Compound & Symmetry & Case & Method & Remark & Result \\
\hline
ZrSiO4 & I41/amd & N on O's site next to N on O's site, in its lowest form at each charge & r2SCAN meta-GGA & the pair may not be bound; not checked against measurements & lowest of the three principal elastic dipole components, charge -2, Fermi level pinned to the VBM (positive = lattice dilation) 8.8 eV; intermediate principal value of the elastic dipole tensor (positive = expansive) for charge state -2, Fermi level at the VBM 9.5 eV; P$_{1}$ in the -2 charge state for E$_{F}$ = E$_{v}$ (elastic dipole principal values ordered P$_{1}$ ≥ P$_{2}$ ≥ P$_{3}$, positive for dilatation of the crystal) 15.6 eV \\
diamond cubic Si & Fd-3m & Ag on Si's site next to interstitial H, in its lowest form at each charge & HSE06 hybrid DFT & - & lowest of the three principal elastic dipole components, charge -1, Fermi level pinned to the VBM (positive = lattice dilation) 0.4 eV; intermediate principal value of the elastic dipole tensor (positive = expansive) for charge state -1, Fermi level at the VBM 5.9 eV; P$_{1}$ in the -1 charge state for E$_{F}$ = E$_{v}$ (elastic dipole principal values ordered P$_{1}$ ≥ P$_{2}$ ≥ P$_{3}$, positive for dilatation of the crystal) 10.9 eV \\
4H-SiC & - & V$_{C}$-Ge$_{Si}$ associate, in its lowest form at each charge & DD-r2SCAN & not checked against measurements & lowest of the three principal elastic dipole components, charge +2, Fermi level pinned to the VBM (positive = lattice dilation) -1.1 eV; intermediate principal value of the elastic dipole tensor (positive = expansive) for charge state +2, Fermi level at the VBM 3.2 eV; P$_{1}$ in the +2 charge state for E$_{F}$ = E$_{v}$ (elastic dipole principal values ordered P$_{1}$ ≥ P$_{2}$ ≥ P$_{3}$, positive for dilatation of the crystal) 6.4 eV \\
Hf1 O4 Zr1 & Pc & La$_{Hf}$-C$_{O}$ associate, an ordered alloy, in its lowest form at each charge & DD-r2SCAN & not checked against measurements & lowest of the three principal elastic dipole components, charge -1, Fermi level pinned to the VBM (positive = lattice dilation) 16.4 eV; intermediate principal value of the elastic dipole tensor (positive = expansive) for charge state -1, Fermi level at the VBM 21.3 eV; P$_{1}$ in the -1 charge state for E$_{F}$ = E$_{v}$ (elastic dipole principal values ordered P$_{1}$ ≥ P$_{2}$ ≥ P$_{3}$, positive for dilatation of the crystal) 34.8 eV \\
O1 Zn1 & - & Sn$_{Zn}$-Cu$_{Zn}$ associate, in its lowest form at each charge & HSEsol & not checked against measurements & lowest of the three principal elastic dipole components, charge +1, Fermi level pinned to the VBM (positive = lattice dilation) 5.4 eV; intermediate principal value of the elastic dipole tensor (positive = expansive) for charge state +1, Fermi level at the VBM 12.9 eV; P$_{1}$ in the +1 charge state for E$_{F}$ = E$_{v}$ (elastic dipole principal values ordered P$_{1}$ ≥ P$_{2}$ ≥ P$_{3}$, positive for dilatation of the crystal) 14.9 eV \\
N2 O1 Si2 & Cmc2$_{1}$ & vanadium interstitial defect, in the lowest form on its migration path & HSE06 hybrid DFT & a rival form or path lies close; the supercell may bias an open shell's anisotropy; not checked against measurements & lowest of the three principal elastic dipole components, charge +2, Fermi level pinned to the VBM (positive = lattice dilation) -12.0 eV; intermediate principal value of the elastic dipole tensor (positive = expansive) for charge state +2, Fermi level at the VBM -7.0 eV; P$_{1}$ in the +2 charge state for E$_{F}$ = E$_{v}$ (elastic dipole principal values ordered P$_{1}$ ≥ P$_{2}$ ≥ P$_{3}$, positive for dilatation of the crystal) -3.6 eV \\
anatase TiO$_{2}$ & - & Cr$_{i}$, in the lowest form on its migration path & DFT (PBEsol) & a rival form or path lies close; the supercell may bias an open shell's anisotropy; not checked against measurements & lowest of the three principal elastic dipole components, charge +3, Fermi level pinned to the VBM (positive = lattice dilation) 10.8 eV; intermediate principal value of the elastic dipole tensor (positive = expansive) for charge state +3, Fermi level at the VBM 16.4 eV; P$_{1}$ in the +3 charge state for E$_{F}$ = E$_{v}$ (elastic dipole principal values ordered P$_{1}$ ≥ P$_{2}$ ≥ P$_{3}$, positive for dilatation of the crystal) 16.4 eV \\
fluorite CaF$_{2}$ & - & La$_{Ca}$-La$_{Ca}$ associate, in its lowest form at each charge & r2SCAN meta-GGA & the pair may not be bound; not checked against measurements & lowest of the three principal elastic dipole components, charge +2, Fermi level pinned to the VBM (positive = lattice dilation) 13.3 eV; intermediate principal value of the elastic dipole tensor (positive = expansive) for charge state +2, Fermi level at the VBM 13.5 eV; P$_{1}$ in the +2 charge state for E$_{F}$ = E$_{v}$ (elastic dipole principal values ordered P$_{1}$ ≥ P$_{2}$ ≥ P$_{3}$, positive for dilatation of the crystal) 13.7 eV \\
alpha-quartz SiO$_{2}$ & P3$_{2}$21 & H$_{i}$-Sn$_{Si}$ associate, in its lowest form at each charge & r2SCAN meta-GGA & the supercell may bias an open shell's anisotropy; not checked against measurements & algebraically smallest eigenvalue of P$_{ij}$, the elastic dipole tensor, in the 0 charge state (positive if the crystal expands) 4.3 eV; intermediate principal elastic dipole component, charge 0 (sign convention: positive = expansive) 5.8 eV; P$_{1}$ in the 0 charge state (elastic dipole principal values ordered P$_{1}$ ≥ P$_{2}$ ≥ P$_{3}$, positive for dilatation of the crystal) 11.2 eV \\
Ge & - & S$_{Ge}$-In$_{Ge}$ associate, in its lowest form at each charge & HSE06 hybrid DFT & - & lowest of the three principal elastic dipole components, charge -1, Fermi level pinned to the VBM (positive = lattice dilation) 0.2 eV; intermediate principal value of the elastic dipole tensor (positive = expansive) for charge state -1, Fermi level at the VBM 2.7 eV; P$_{1}$ in the -1 charge state for E$_{F}$ = E$_{v}$ (elastic dipole principal values ordered P$_{1}$ ≥ P$_{2}$ ≥ P$_{3}$, positive for dilatation of the crystal) 13.8 eV \\
monoclinic HfO$_{2}$ & P2$_{1}$/c & Ta$_{Hf}$-Lu$_{Hf}$ associate, in its lowest form at each charge & HSEsol & not checked against measurements & algebraically smallest eigenvalue of P$_{ij}$, the elastic dipole tensor, in the 0 charge state (positive if the crystal expands) -0.6 eV; intermediate principal elastic dipole component, charge 0 (sign convention: positive = expansive) 1.3 eV; P$_{1}$ in the 0 charge state (elastic dipole principal values ordered P$_{1}$ ≥ P$_{2}$ ≥ P$_{3}$, positive for dilatation of the crystal) 3.8 eV \\
wurtzite AlN & P63mc & Mg on Al's site next to Ti on Al's site, in its lowest form at each charge & DD-r2SCAN & not checked against measurements & lowest of the three principal elastic dipole components, charge +1, Fermi level pinned to the VBM (positive = lattice dilation) 10.7 eV; intermediate principal value of the elastic dipole tensor (positive = expansive) for charge state +1, Fermi level at the VBM 11.3 eV; P$_{1}$ in the +1 charge state for E$_{F}$ = E$_{v}$ (elastic dipole principal values ordered P$_{1}$ ≥ P$_{2}$ ≥ P$_{3}$, positive for dilatation of the crystal) 11.4 eV \\